Computed values

When Tb₂Au₂In (P4/mbm) is calculated with DFT (r2SCAN), the hyperbolic bandwidth is 0.00 eV and the absorptive part ε2 of the interband dielectric function averaged from 800 to 2500 nm is 39.
When CsKRe2O8 (R-3m) is calculated with DFT (r2SCAN), the VB1–VB2 splitting is 0.00 eV.